Computed values

compound; symmetry; system; theory; remark; result
Zr4TiTaN6; Amm2; -1% biaxial strain in the (100) plane; DFT-PBEsol; -; volume per atom 11.0 A^3/atom
TaPt6Pb; Amm2; -; EAM (force field); doubtful: it relaxed to a cell whose proportions differ from the given one's by over 8%; "highest Γ-point phonon frequency of the simulation cell 169.8 cm-1; ΔE relative to the P4/mmm configuration -25.38 meV/atom"
Y2MnZrS6; R3; spins 120° spiral; hybrid DFT (HSE06); -; net spin moment 0.00 μB per atom
MgZn2InGaO6; Pm; +1% biaxial strain in the (001) plane; DFT (r2SCAN); -; "cell parameter a 5.796 Å; b 3.339 Å; lattice parameter c 13.80 Å; ρ_calc 5.468 g/cm^3; mean nearest-neighbour (NN) spacing 1.972 Å; smallest first-neighbour distance of indium 2.012 Å"
Mn6BGe2; P-62m; +1.5% uniaxial strain along [11-20]; DFT-PBEsol; -; computed energy band gap 0.00 eV
Mo2Ir3Co3; Pm; -; AM05; -; "mean density of states in a window of roughly ±0.2 eV centred on E_F 0.941 states/eV per atom; spin polarization near the Fermi level 5.76 %; maximum site-projected spin moment 0.353 μB"
Sr2RuCuZn6; C2/m; +3% biaxial strain in the (001) plane, other dimensions held; PET-OMat-S (machine-learned potential); -; "strain energy 12.68 meV/atom; mean in-plane stress (negative in compression) 2.906 GPa"
CrCo8; I4/mmm; +0.8% uniaxial strain along [100]; MEAM (force field); -; "strain energy 0.460 meV/atom; tension-positive uniaxial stress 1.656 GPa"
AgCuBi2O2S2; P-4m2; -; r2SCAN+D3(BJ); -; "strong-absorption onset (α = 10 μm⁻¹) 2.026 eV; reflectance R at λ = 589 nm 35.13 %; refractive index at 589 nm 3.806; imaginary refractive index (589 nm) 0.608; refractive index at 193 nm 2.172; imaginary refractive index (193 nm) 2.086"
HfRuBr6; P-31m; -; rev-vdW-DF2; -; ΔH_f -1.21 eV per atom
BaSrGeAs2; P2_1; +0.75% biaxial strain in the (001) plane; DFT-PBEsol; -; conduction-band effective mass 0.46 m_0
Pb3Hg2S2Te3; Cm; -1.6% uniaxial strain along [010]; DFT-PBEsol; -; "cell parameter a 15.09 Å; b 4.236 Å; lattice parameter c 10.38 Å; ρ_calc 8.646 g/cm^3; mean nearest-neighbour (NN) spacing 2.831 Å; smallest first-neighbour distance of tellurium 2.752 Å"
CaCu6Ge2; P4/mmm; -; hybrid DFT (HSE06); -; computed energy band gap 0.00 eV
NbMo2CrN4; P3m1; -; DFT (r2SCAN); -; computed energy band gap 0.00 eV
β-BeO; -; +2% biaxial strain in the (100) plane; DFT (r2SCAN); -; conduction-band effective mass 0.56 m_0
Zr5MoCu2; I4/mmm; -; DFT (r2SCAN); -; computed energy band gap 0.00 eV